Calculated properties

G0W0@ωB97X-D3(BJ)//ωB97X-D3(BJ) gives gaseous SiMe3(dmae) (name: (2-dimethylaminoethoxy)trimethylsilane) an ionization energy of occupied level 7, counted from the highest, degenerate levels grouped of 13.3 eV, an ionization energy of occupied level 8, counted from the highest, degenerate levels grouped of 13.6 eV, an ionization energy of occupied level 9, counted from the highest, degenerate levels grouped of 14.1 eV, an ionization energy of occupied level 10, counted from the highest, degenerate levels grouped of 14.3 eV, an ionization energy of occupied level 11, counted from the highest, degenerate levels grouped of 14.7 eV and an ionization energy of occupied level 12, counted from the highest, degenerate levels grouped of 15.0 eV.